With r²SCAN+rVV10, we obtain for an m-Hf0.5Zr0.5O2 (011) slab in vacuum (P21/c, 8 cation layers) (Hf planes alternating with Zr planes, H2O coverage: 4 per 38 Å² cell on each face) (remark: not checked against measurements; some molecules are loosely bound and turn easily; sensitive to the arrangement of H) a layer-averaged bond length for cation layer 7 (layer 1 at the face with the higher vacuum level) of 2.130 Å and a layer-averaged bond length for cation layer 8 (layer 1 at the face with the higher vacuum level) of 2.135 Å. With r²SCAN+rVV10, we obtain for a free-standing (001) film of 8 cation layers cut from polar orthorhombic (Pca21) HfO2 (polar axis c, with 2 H2O taken up on each face and 1 × (H⁺ taken off on the positive face and H⁺ added on the negative face) per 26 Å² cell) (remark: not checked against measurements) a bond length averaged over cation layer 7 counting inward from the face toward which the polarization points of 2.131 Å and a bond length averaged over cation layer 8 counting inward from the face toward which the polarization points of 2.128 Å. With r²SCAN+rVV10, we obtain for a free-standing (011) film of 12 cation layers cut from polar orthorhombic (Pca21) ZrO2 (polar axis c, 1×2 cell, with 1 × (O²⁻ added on the positive face and O²⁻ taken off on the negative face) per 76 Å² cell) (remark: not checked against measurements) a bond length averaged over cation layer 7 counting inward from the face toward which the polarization points of 2.149 Å, a bond length averaged over cation layer 8 counting inward from the face toward which the polarization points of 2.148 Å, a bond length averaged over cation layer 9 counting inward from the face toward which the polarization points of 2.147 Å, a bond length averaged over cation layer 10 counting inward from the face toward which the polarization points of 2.144 Å, a bond length averaged over cation layer 11 counting inward from the face toward which the polarization points of 2.141 Å and a bond length averaged over cation layer 12 counting inward from the face toward which the polarization points of 2.073 Å. Calculations on a freestanding (01-12)-oriented α-Al2O3 (corundum structure, R-3c) film 14 cation layers thick (clean slab, indexed to a 4.8 × 4.8 × 13.0 Å bulk cell) with r²SCAN+rVV10 (remark: not checked against measurements) yield a layer-averaged bond length for cation layer 7 (layer 1 outermost, both faces averaged) of 1.898 Å. With r²SCAN+rVV10, we obtain for a free-standing (0001) film of 10 cation layers cut from wurtzite (P63mc) GaN (2×2 cell, with 3 × (F⁻ added on the positive face and H⁺ added on the negative face) per 35 Å² cell) (remark: not checked against measurements) a bond length averaged over cation layer 7 counting inward from the face toward which the polarization points of 1.948 Å, a bond length averaged over cation layer 8 counting inward from the face toward which the polarization points of 1.948 Å, a bond length averaged over cation layer 9 counting inward from the face toward which the polarization points of 1.949 Å and a bond length averaged over cation layer 10 counting inward from the face toward which the polarization points of 1.937 Å. With r²SCAN+rVV10, we obtain for free-standing rs-MgO(210) (bulk space group Fm-3m, thickness of 16 cation layers) (bare surfaces) (remark: not checked against measurements) a layer-averaged bond length for cation layer 7 (layer 1 outermost, both faces averaged) of 2.095 Å and a layer-averaged bond length for cation layer 8 (layer 1 outermost, both faces averaged) of 2.093 Å.